Q: What does r2SCAN+rVV10 give for the reaction MoOCl4 → MoOCl3* + Cl* at a full inhibitor layer of aniline (bound by aniline → C6H6N* + ½ H2; 4.5 per nm²) on clean TiN (100) facet (1.78 nm² periodic slab model) (remark: an unconfirmed saddle)?
A: The reacting Mo-Cl distance at the transition state is 3.15 Å and the reacting Cl-Ti distance at the transition state is 2.88 Å.